Q: What does r2SCAN give for Nb migration by the vacancy mechanism in HfO2 (P21/c) (monoclinic, on Hf's site, paired with a vacancy of Hf, charge -3)?
A: The migration barrier (along [0 0 1]) is 3.28 eV, the top of the highest hop in which the guest moves is 3.28 eV, the upper bound on the migration barrier (within the (1 0 0) plane) is 3.61 eV and the upper bound on the migration barrier (in all three dimensions) is 4.28 eV.